First-principles data

the Mo (bcc) grain boundary (Σ3, twist, (110) plane) with Ta solute (area per solute atom of 0.84 nm²) was studied in PBEsol (remark: the same calculation in r2SCAN missed its lab check), where its E_seg at the most favorable segregation site, relative to a substitutional site in bulk Mo (negative if bound) equals 0.06 eV.

P at the Mo/TiN coincidence phase boundary, (110) plane of Mo against the Ti-terminated (111) plane of TiN (Γ = 1/0.98 atoms/nm², 14:13 interface supercell, twisted by 0.8°, TiN lattice strained 0.2% and -2.7%) was studied in r2SCAN (remark: not checked against measurements; an idealized interface, with no sites tried inside the TiN), where its E_seg at the most favorable segregation site, relative to a substitutional site in bulk Mo (negative if bound) equals -0.90 eV.